Crystal, Case, Theory, Remark, Result
a-In–Ga–Zn–O with cation ratio In:Ga:Zn = 5:1:6, "In atom (bonded to 5 O at 2.08 to 2.27 Å), sample 3, generated by quenching, no defect introduced", r2SCAN with semicore states, "such values missed their lab check, which had only other elements; a learned potential made the glass", quadrupole coupling constant C_Q of ¹¹⁵In 305 MHz
"a-InGaZnO₄ (low density, 5.24 g/cc)", "In atom (bonded to 5 O; 3.61 Å from the defect) at an O vacancy holding one H (charge -1; as H on metal; the missing O was bonded to 1 In, 1 Ga and 1 Zn; nearest metals Ga at 1.7 Å, Zn at 1.9 Å, Zn at 2.9 Å, In at 3.2 Å and In at 3.6 Å)", r2SCAN, "such values missed their lab check, which had only other elements; a learned potential made the glass; it may ionize in a larger cell; metals trap two of the electrons, and in HSE06 such forms are almost never as stable as charge +1", quadrupole coupling constant C_Q of ¹¹⁵In 229 MHz; η_Q 0.62